{"compound": "a-InGaZnO4 at a low density of 4.75 g/cm³", "system": "Zn atom (bonded to 4 O at 1.91 to 2.09 Å), pristine structure from quench run 2", "method": "LAK on r²SCAN geometries", "remark": "such values missed their lab check; a learned potential made the glass", "⁶⁷Zn quadrupole coupling C_Q (eQV_zz/h) [MHz]": 14.3}
{"compound": "amorphous In-Zn oxide (In:Zn = 1:3)", "system": "Zn atom (bonded to 3 O; 3.03 Å from the defect) at interstitial H (charge +1; as a hydroxyl; nearest metals Zn at 2.3 Å, In at 2.5 Å, Zn at 2.7 Å, Zn at 2.7 Å and Zn at 2.8 Å)", "method": "HSE06 on r²SCAN geometries", "remark": "such values missed their lab check; a learned potential made the glass; includes a lasting rearrangement of the glass", "⁶⁷Zn quadrupole coupling C_Q (eQV_zz/h) [MHz]": 51.3}
{"compound": "amorphous Ga-Zn mixed oxide with a molar Ga-to-Zn ratio of 1:2", "system": "Zn atom (bonded to 4 O; 3.69 Å from the defect) at an O vacancy holding two H (charge +2; as one H on metal and a hydroxyl; the missing O was bonded to 2 Ga and 1 Zn; nearest metals Ga at 1.8 Å, Ga at 1.9 Å, Zn at 2.3 Å, Zn at 2.7 Å and Zn at 3.6 Å)", "method": "DFT-r2SCAN", "remark": "such values missed their lab check; a learned potential made the glass", "⁶⁷Zn quadrupole coupling C_Q (eQV_zz/h) [MHz]": 10.3, "quadrupolar asymmetry parameter ηQ": 0.47}
{"compound": "amorphous phase of In-Ga-Zn-O with 1:1:4 cation stoichiometry", "system": "Zn atom (bonded to 5 O; to 4 O without the defect; 3.64 Å from the defect) at an O vacancy (charge +2; the missing O was bonded to 1 In and 3 Zn; nearest metals In at 1.6 Å, Zn at 2.5 Å, Zn at 2.5 Å, Zn at 2.7 Å and Ga at 3.0 Å)", "method": "DFT-r2SCAN", "remark": "such values missed their lab check; a learned potential made the glass; the sign means little, as η is near 1", "⁶⁷Zn quadrupole coupling C_Q (eQV_zz/h) [MHz]": 18.3, "quadrupolar asymmetry parameter ηQ": 0.96}